PBEsol on HSE06 geometries gives a defect pair of an iron atom occupying a gallium lattice site and a boron atom occupying a gallium lattice site in wurtzite GaN (charge -1, spin 2, about C1 symmetry, nucleus: Ga with 4 N at 1.91 to 1.97 Å, 3.23 Å from the atom with the most spin, mean of 2 alike) a nuclear quadrupole coupling constant (NQCC) of gallium-69 of -11.2 MHz and a N↑ − N↓ in the atom's Voronoi cell of 0.009 electrons.